Calculated properties

- Ca$_3$Pt$_2$Au [No. 123], 197Au Mössbauer effect: r²SCAN gold quadrupole splitting Δ 0.08 mm/s
- Ca$_3$Mo$_2$Si$_3$O$_{12}$ [No. 230], 300 K: r2SCAN+U phononic part of the thermal conductivity 6.1 W m-1 K-1, isotopically pure κ$_{ph}$ 6.2 W m-1 K-1, lattice thermal conductivity at a crystallite size of 100 nm 4.4 W m-1 K-1, lattice thermal diffusivity (D$_{lat}$) 2.5 mm²/s, isochoric heat capacity per unit volume 2.49 MJ/(m³ K), anharmonic phonon linewidth as a percentage of phonon frequency (weighted by heat capacity) 1.1
- ZrFeP [No. 129]: r2SCAN + spin-orbit coupling local orbital moment on Fe for spin quantisation along the c axis 0.055 μB, orbital magnetic moment of zirconium with spins along the a axis -0.006 μB, orbital magnetic moment of iron with spins along the a axis 0.059 μB
- Y2AuSn2 [C2/m]: r²SCAN zz component of the Au electric-field-gradient tensor in its principal axis system 7.21 ×10²¹ V/m², Au-site field-gradient asymmetry parameter 0.31, Au quadrupolar coupling magnitude 95.4 MHz, highest nuclear quadrupole resonance frequency of gold 48.5 MHz
- Sc$_3$TiCo$_2$ [No. 63]: r²SCAN mean spins by Hirshfeld partitioning (Co) 0.39 μB
- 1L-lead iodide/1L-WSeTe: r2SCAN+rVV10 with HSE06 band edges barrier height for electrons going from the bottom layer to the top layer -1.154 eV
- CdZn4S5 [P3m1]: r2SCAN + spin-orbit coupling relaxation-time-normalized electrical conductivity of the undoped crystal at 900 K 1.8e-05 ×10¹⁸ per Ω m s
- MgIr$_2$Si$_2$ [No. 139], 193Ir Mössbauer effect: r²SCAN iridium quadrupole splitting Δ 0.92 mm/s, zz component of the Ir electric-field-gradient tensor in its principal axis system 5.97 ×10²¹ V/m², Ir-site field-gradient asymmetry parameter 0.00
- Ca$_4$TiN$_4$ [No. 2], interstitial N (N$_\text{i}$), under the most favorable growth conditions for the defect: r2SCAN with HSE06 band edges defect formation energy of the +3 charge state for E$_F$ at the valence band edge 1.13 eV, defect formation energy of the +2 charge state for E$_F$ at the valence band edge 0.52 eV
- CsGdTe$_4$ [No. 125]: r2SCAN + spin-orbit coupling magnetocrystalline anisotropy coefficient 0.18 MJ/m³, E$_{MCA}$ 0.25 meV per magnetic atom
- CdIrTeO$_6$ [No. 163]: r²SCAN absolute local spin moment on Ir including SOC 0.29 μB, net spin magnetisation including spin-orbit coupling 0.64 μB per formula unit
- Ba$_6$In$_5$N [No. 167]: r²SCAN calculated band gap 0.00 eV